crystal  symmetry  system  method  remark  result
BaLa2Se3  P-3m1  (10-10) surface, 3.8 Å film  HSE12  doubtful: it includes the strain energy of another functional's geometry  surface energy σ 0.98 J/m2
LiOsF6  R-3  -  r²SCAN+rVV10  doubtful: it relaxed to a cell whose proportions differ from the given one's by over 8%  volume 11.8 Å3/atom